Simulation summary

aqueous-phase ligand substitution [Cu(H2O)6]²⁺ + C2O4²⁻ → [Cu(C2O4)(H2O)4] + 2 H2O, ligand, in any protonation state: oxalate | PBE0-D3(BJ)/SMD//B3LYP-D4 with no outer waters (remark: the same calculation in ωB97M-V/SMD missed its lab check; the method's mean absolute error on like measurements is 8.8 log units) | log10 of the binding constant at 25 °C: 18.7
aqueous equilibrium [Cu(H2O)6]²⁺ + P2O7⁴⁻ ⇌ [Cu(P2O7)(H2O)3]²⁻ + 3 H2O, ligand, in any protonation state: pyrophosphate | ωB97M-V/SMD//B3LYP-D4 with 12 explicit outer waters (remark: this method missed its lab check; the method's mean absolute error on like measurements is 1.8 log units) | log10 of the binding constant at 25 °C: 14.8 | standard Gibbs energy of reaction at 25 °C: -84.4 kJ/mol
reaction [Hg(NH3)4]²⁺ + NH3 ⇌ [Hg(NH3)5]²⁺ in aqueous solution | ωB97M-V/C-PCM//B3LYP-D4 with no outer waters (remark: the same calculation in ωB97M-V/SMD missed its lab check) | log10 of the binding constant at 25 °C: -0.8
aqueous equilibrium [In(H2O)6]³⁺ + C6H6NO6³⁻ ⇌ [In(C6H6NO6)(H2O)3] + 3 H2O, ligand, in any protonation state: nitrilotriacetate | r²SCAN-D4/SMD//B3LYP-D4 with 12 explicit outer waters (remark: the same calculation in ωB97M-V/SMD missed its lab check; the method's mean absolute error on like measurements is 1.9 log units) | log10 of the binding constant at 25 °C: 23.7